Simulation summary

With HSE06, we obtain for a normal Si–Si bond plus 2 extra F atoms near the interface of SiO2 with Si0.5Ge0.5(001) pseudomorphically strained to Si (z = 1.6 Å into Si0.5Ge0.5, with z = 0 at interface 1) (remark: one site in one model; shallow levels aren't counted; its depth differs with its charge) a stable charge state q for EF anywhere in the Si0.5Ge0.5 band gap of 0.00 e.